Calculated properties

FeNi2ZnN (P4/mmm) by r2SCAN -> atomic volume 10.6 Å^3/atom